First-principles data

the reaction CH3C* + O* → CH2C* + OH* on Ru(0001) by rev-vdW-DF2 (remark: this method missed its lab check) => activation barrier from the separately adsorbed reactants 1.58 eV
N on O's site in amorphous In-Ga-Zn oxide (In:Ga:Zn = 3:1:2), mean over sites by HSE06 (relaxed in HSE06) (remark: a learned potential made the glass; not checked against measurements, and a related check on crystals missed; the RPA puts such levels lower in energy) => transition level below conduction band (+1/-1) 0.58 eV
gaseous GeMe3(NH2)⁺, doublet, cation of: aminotrimethylgermane by ωB97X-D3(BJ) => highest Hirshfeld spin population on one methyl ligand 0.06, Hirshfeld spin population on the amido ligand 0.90
free-standing HfO2 slab (parent phase: polar orthorhombic Pca21, orientation: (001), cation layers: 12), c as the polar axis, unpassivated, surface polarity assigned as cleaved by r²SCAN+rVV10 (remark: not checked against measurements; the film left that phase as it relaxed, and what it became depends on the search; the phase may yet survive in DFT; a lower form may have been missed) => excess stress per face along the cell's 5.01 Å edge (positive if tensile) -2.93 N/m, excess stress per face perpendicular to the cell's 5.01 Å edge (positive if tensile) 7.07 N/m, magnitude of the shear excess stress per face along the cell's 5.01 Å edge 5.06 N/m
reaction Al(CH3)3Cl* + Ta(CH3)3Cl* → Ta(CH3)4Cl* + Al(CH3)2Cl* on the Al-terminated Al3Ta(110) surface by r²SCAN+rVV10//rev-vdW-DF2 (remark: this method puts whole depositions too far uphill) => reaction energy (each species adsorbed separately) 0.04 eV
charge-compensated Er-doped tetragonal ZrO2 (P42/nmc) with Er on 6.25% of cation sites and vacancies on 1.56% of O sites, fully relaxed Zr30Er2O63 supercell, one special quasi-random structure by r²SCAN+rVV10 (remark: not checked against measurements) => Hill bulk modulus 194 GPa, Hill shear modulus 78 GPa
gas-phase reaction Si2H6 + H2O → SiH3(OH) + SiH4 by PBE0-D3(BJ) => magnitude of the transition state's imaginary frequency 579 cm-1, O-H distance in the transition state (breaking bond) 1.060 Å, Si-Si distance in the transition state (breaking bond) 2.769 Å, Si-H distance in the transition state (forming bond) 2.100 Å, Si-O distance in the transition state (forming bond) 1.851 Å
P21/c Hf0.5Zr0.5O2 co-doped with 3.12% Ta on the cation sublattice and 1.56% N on the anion sublattice, fully relaxed Zr16Hf15TaO63N supercell, one special quasi-random structure by r²SCAN+rVV10 (remark: not checked against measurements) => shortest edge of the pseudocubic cell 5.108 Å, middle edge of the pseudocubic cell 5.199 Å, longest edge of the pseudocubic cell 5.282 Å
vacancy-compensated Y-doped Pca2₁ Hf0.5Zr0.5O2, Y on 6.25% of cation sites and vacancies on 1.56% of O sites, (001) thin film under 0% biaxial strain, one quasirandom Hf15Zr15Y2O63 supercell by GGA-PBEsol (remark: not checked against measurements) => mean static permittivity (at fixed strain) 24.1, static permittivity normal to the film (at fixed strain) 25.5, mean optical permittivity 5.24, static permittivity along the long axis a (at fixed strain) 21.0, static permittivity along b (at fixed strain) 25.9, static permittivity along the polar axis c (at fixed strain) 25.5
Cu with native oxide, represented by Cu2O(100) bearing 5.6 bridging OH/nm², compared to a-SiO2 bearing 4.1 OH/nm², initial uptake of tricarbonyl(trimethylenemethane)ruthenium after the inhibitor acetic acid (100 Pa; a layer with a one-molecule gap in each cell wherever it stays), gas-phase precursor at a pressure of 10 Pa by transition-state theory on rev-vdW-DF2//r²SCAN+rVV10 (no better than guessing on published processes) (remark: this method missed its lab check on sticking probabilities; first steps on ideal surfaces, not a film's selectivity; one patch of a glass that a learned potential made; the limits are for a further step that takes 1 s or no time; the reference surface relaxed to a lower form; the slab has a lower form; this approach missed its lab check on selectivity; uptake on oxidised Cu is rough) => lower limit of log10 of the uptake rate on oxidised Cu over that on SiO2 (150 °C) -9.6, upper limit of log10 of the uptake rate on oxidised Cu over that on SiO2 (150 °C) -6.4
vacancy-compensated La-doped Pca2₁ HfO2, La on 6.25% of cation sites and vacancies on 1.56% of O sites, (001) thin film under +2% epitaxial strain, equal biaxial, one Hf30La2O63 SQS supercell, single-domain, Cartesian 1 along the longest lattice vector of the polar cell, 3 along +P with fluorite as the zero of polarization by GGA-PBEsol (remark: not checked against measurements) => piezoelectric constant d33,f of a clamped film (along its normal) -6.40 pm/V
CH3NCH2 on the silicon-terminated IrSi(011) surface, Miller index referred to axes b < a < c by rev-vdW-DF2 => zero-point energy change on adsorption 0.05 eV, net Bader charge on the adsorbate -0.80 e, work function change on adsorption (one adsorbate per 1.57 nm²) -0.27 eV, highest harmonic wavenumber of the adsorbate 3005 cm-1